With rigid-ion Morse (force field), we obtain for orthorhombic zinc metastannate (Pnma) a structural energy difference relative to the R32 form of -7.01 meV/atom.